Calculated properties

formula & system & functional & remark & result \\
\hline
SiF₂ on Si-terminated NbSi₂(101̄2) & - & rev-vdW-DF2 & this method missed its lab check & ΔE_ads (negative for stable adsorption) -1.80 eV; E_f [HF(g)/SiH₄(g)/H₂(g) reference] -2.90 eV \\
SiMe2(NMe2)2 adsorbed on amorphous Al2O3 with 7.2 OH per nm² & adsorbed as the whole molecule, 0.90 per square nanometre & ωB97M-V//r2SCAN+rVV10 & not checked against measurements; one small patch, and a learned potential made the glass; the surface is metastable, as it has a lower form & binding energy to the surface (negative if bound) -1.53 eV \\